| Compound | Space group | Case | Method | Remark | Result |
|---|---|---|---|---|---|
| HgNi | Pm3̄m | - | HISS | - | density of states within about 0.2 eV of the Fermi level 0.344 states/eV per atom; mean Fermi velocity 10.09 10⁵ m/s |
| Lu₂Rh₂Sb | Immm | lattice fixed to that of La₂Rh₂Sb | HISS+SOC | - | computed band gap 0.00 eV |
| In₄LaS₁₂Y₃ | Pm | - | DFT-r2SCAN | - | mean electronic relative permittivity 7.284; long-wavelength refractive index (mean over directions) 2.699 |
| Ge2Pb5C | Pmm2 | - | HISS | doubtful: it relaxed to a cell whose proportions differ from the given one's by over 8% | density of states within about 0.2 eV of the Fermi level 0.282 states/eV per atom; shear modulus (Hill average) 13.32 GPa; Young's modulus (Hill average) 35.76 GPa; Poisson's ratio (Hill average) 0.342; longitudinal speed of sound in a polycrystal 2.471 km/s; transverse speed of sound in a polycrystal 1.210 km/s |
| HfTiN | P3m1 | - | PET-OMat-S (machine-learned potential) | without LO-TO splitting | highest zone-center phonon frequency 509 cm⁻¹ |
| Mg3HgO4 | P4/mmm | - | DFT-r2SCAN | - | density 6.325 g/cm³; mean distance to the nearest neighbour 2.087 Å; lattice constant a 3.131 Å; lattice constant c 9.037 Å; mean distance from the Hg site to its 6 nearest neighbours 2.307 Å |
| Al₂As₃B | I4̄m2 | - | DFT-r2SCAN | - | density 4.067 g/cm³; mean distance to the nearest neighbour 2.306 Å; lattice constant a 3.774 Å; lattice constant c 16.60 Å; mean distance from the As site to its 4 nearest neighbours 2.344 Å |
| Al₅Si₃Sr₂ | P4̄m2 | - | DFT-r2SCAN | - | density 3.100 g/cm³; mean distance to the nearest neighbour 2.748 Å; lattice constant a 4.528 Å; lattice constant c 10.31 Å; mean distance from the Si site to its first shell of neighbours 2.549 Å |
| AsGa₂N | P3m1 | ε_biax = -1% in the (0001) plane | DFT-PBEsol | - | resistivity at 300 K 36.6 μΩ cm |
| HfCoZn | Cmcm | - | HSE12s+SOC | - | volume 15.5 Å³ per atom |
| B₂MgS₃Se | Cm | ε_biax = +2.25% in the (100) plane, all other strains zero | PET-OMat-S+D3(BJ) (machine-learned potential) | without LO-TO splitting | highest zone-center phonon frequency 746 cm⁻¹ |
| VMnGa2 | F-43m | - | DFT-r2SCAN | doubtful: a missing or small moment may come from starting with too little spin, or none | density of states within about 0.2 eV of the Fermi level 0.142 states/eV per atom |
| AlInMn₂ | P4/mmm | - | PET-OMat-S (machine-learned potential) | - | elastic constant C44 76.49 GPa; Poisson's ratio (Hill average) 0.216; longitudinal speed of sound in a polycrystal 5.103 km/s; transverse speed of sound in a polycrystal 3.070 km/s; elastic Debye temperature 408.9 K |
| In₂IrMg₄Pd | P6̄m2 | - | DFT-r2SCAN | - | density of states within about 0.2 eV of the Fermi level 0.486 states/eV per atom |
| Ba4AsP | P4/mmm | - | DFT (LDA) | - | formation energy -0.93 eV per atom |
| AlN₂Sc | I4₁/amd | - | DFT-HSE06 | - | computed smallest direct gap 2.194 eV |